Computed values

Calculations on V2O3F (space group C2) with r2SCAN+U yield a per-atom electron population of the occupied V(3d) states of 3.0, a vanadium 3d band centre (filled states only, valence band top at zero) of -3.01 eV, a per-atom electron population of the occupied O(2p) states of 4.9, an oxygen 2p band centre (filled states only, valence band top at zero) of -4.20 eV, a per-atom electron population of the occupied F(2p) states of 5.6 and a fluorine 2p band centre (filled states only, valence band top at zero) of -5.97 eV. Calculations on ScTc2O8Cl (space group P-3m1) with r2SCAN yield a per-atom electron population of the occupied Cl(3p) states of 5.5 and a chlorine 3p band centre (filled states only, valence band top at zero) of -0.75 eV. With r2SCAN+rVV10, we obtain for C8H16N2O2 (space group P21/c) a per-atom electron population of the occupied C(2p) states of 2.8, a carbon 2p band centre (filled states only, valence band top at zero) of -4.56 eV, a per-atom electron population of the occupied H(1s) states of 0.6, a hydrogen 1s band centre (filled states only, valence band top at zero) of -4.83 eV, a per-atom electron population of the occupied O(2p) states of 4.7 and an oxygen 2p band centre (filled states only, valence band top at zero) of -3.15 eV. Calculations on Rb3Hg2F9 (space group P-3m1) with r2SCAN yield a per-atom electron population of the occupied Rb(4p) states of 6.0, a rubidium 4p band centre (filled states only, valence band top at zero) of -8.11 eV, a per-atom electron population of the occupied Hg(5d) states of 9.6, a mercury 5d band centre (filled states only, valence band top at zero) of -5.26 eV, a per-atom electron population of the occupied F(2p) states of 5.7 and a fluorine 2p band centre (filled states only, valence band top at zero) of -2.39 eV. With r2SCAN, we obtain for Na2Li5Sn4 (space group R-3m) a per-atom electron population of the occupied Sn(5s) states of 1.6, a centre of gravity of the occupied Sn 5s states with respect to the Fermi energy of -7.07 eV, a per-atom electron population of the occupied Sn(5p) states of 3.3 and a centre of gravity of the occupied Sn 5p states with respect to the Fermi energy of -1.95 eV. With r2SCAN, we obtain for RbNi(CN)2Cl (space group I4/mmm) a per-atom electron population of the occupied Rb(4p) states of 6.0, a rubidium 4p band centre (filled states only, valence band top at zero) of -10.51 eV, a per-atom electron population of the occupied Ni(3d) states of 8.4, a nickel 3d band centre (filled states only, valence band top at zero) of -2.13 eV, a per-atom electron population of the occupied C(2p) states of 2.5 and a carbon 2p band centre (filled states only, valence band top at zero) of -4.66 eV. With r2SCAN, we obtain for TlGaGeF6 (space group C2) a per-atom electron population of the occupied Tl(6s) states of 1.9, a thallium 6s band centre (filled states only, valence band top at zero) of -2.01 eV, a per-atom electron population of the occupied Tl(6p) states of 0.3, a thallium 6p band centre (filled states only, valence band top at zero) of -3.02 eV, a per-atom electron population of the occupied Ga(4s) states of 0.4 and a gallium 4s band centre (filled states only, valence band top at zero) of -6.35 eV. With r2SCAN, we obtain for Ba4TiIr3O12 (space group R-3m) a per-atom electron population of the occupied Ba(5p) states of 5.9, a centre of gravity of the occupied Ba 5p states with respect to the Fermi energy of -11.96 eV, a per-atom electron population of the occupied Ti(3d) states of 2.1, a centre of gravity of the occupied Ti 3d states with respect to the Fermi energy of -4.28 eV, a per-atom electron population of the occupied Ir(5d) states of 6.7 and a centre of gravity of the occupied Ir 5d states with respect to the Fermi energy of -3.97 eV. With r2SCAN+U+rVV10, we obtain for Tl3Mn2I8 (space group C2/m) a per-atom electron population of the occupied Tl(6s) states of 1.9, a centre of gravity of the occupied Tl 6s states with respect to the Fermi energy of -4.23 eV, a per-atom electron population of the occupied Tl(6p) states of 1.0, a per-atom electron population of the occupied Mn(3d) states of 5.3, a centre of gravity of the occupied Mn 3d states with respect to the Fermi energy of -3.96 eV and a per-atom electron population of the occupied I(5p) states of 5.4. Calculations on Rb2Sc2Bi2S (space group I4/mmm) with r2SCAN+rVV10 yield a per-atom electron population of the occupied Bi(6p) states of 4.2, a centre of gravity of the occupied Bi 6p states with respect to the Fermi energy of -1.61 eV, a per-atom electron population of the occupied S(3p) states of 4.8 and a centre of gravity of the occupied S 3p states with respect to the Fermi energy of -4.68 eV. With r2SCAN+rVV10, we obtain for Ba2GaZrSe5 (space group Cmc21) a per-atom electron population of the occupied Ba(5p) states of 6.0, a centre of gravity of the occupied Ba 5p states with respect to the Fermi energy of -14.13 eV, a per-atom electron population of the occupied Ga(4s) states of 1.2, a centre of gravity of the occupied Ga 4s states with respect to the Fermi energy of -8.07 eV, a per-atom electron population of the occupied Ga(4p) states of 1.7 and a per-atom electron population of the occupied Zr(4d) states of 2.7. With r2SCAN, we obtain for ordered Hf0.5Ti0.5Si (space group Pmn21) a per-atom electron population of the occupied Hf(5d) states of 3.3, a centre of gravity of the occupied Hf 5d states with respect to the Fermi energy of -2.73 eV, a per-atom electron population of the occupied Ti(3d) states of 3.1, a centre of gravity of the occupied Ti 3d states with respect to the Fermi energy of -2.01 eV, a per-atom electron population of the occupied Si(3p) states of 2.9 and a centre of gravity of the occupied Si 3p states with respect to the Fermi energy of -4.08 eV.